{"formula": "CuAu-ordered InGaP2", "sg": "P-4m2", "xc": "LDA", "remark": "doubtful: it includes the strain energy of another functional's geometry", "heat of formation [eV/atom]": -0.27}
{"formula": "GaAlN2", "sg": "Ima2", "xc": "PBE+D3(BJ)", "remark": "doubtful: it includes the strain energy of another functional's geometry", "heat of formation [eV/atom]": -0.94}